| Compound | Space group | Theory | Result |
|---|---|---|---|
| Sr₂Zn₇Ga | P4̄m2, #115 | r²SCAN | elastic constant (C11) 101 GPa; elastic constant (C12) 18.3 GPa; elastic constant (C13) 47.6 GPa; elastic constant (C33) 81.0 GPa; elastic constant (C44) 33.3 GPa; elastic constant (C66) 22.0 GPa |
| Tl2BeBr4 | P21/m | r²SCAN+rVV10 | energy above hull 0.0 meV/atom; cohesive energy 3.15 eV/atom; density 5.89 g/cm³; formation energy with spin-orbit coupling -1.017 eV/atom |
| Sr₆AgN | C2/m, #12 | r²SCAN+rVV10 | plasma frequency 2.03 eV; rms Fermi velocity 3.24 ×10⁵ m/s; resistivity times mean free path 41.8 ×10⁻¹⁶ Ω m²; lowest plasma frequency 1.41 eV; highest plasma frequency 2.54 eV; resistivity times mean free path along best axis 27.3 ×10⁻¹⁶ Ω m² |
| Rb4PmAc3O8 | R-3m | r²SCAN | electron density of states mass 0.45 m_e; effective density of conduction states at 300 K 7.5e+18 per cm³; distance to the next conduction band 0.06 eV; hole mass 1.5 m_e; hole density of states mass 2.5 m_e; effective density of valence states at 300 K 1e+20 per cm³ |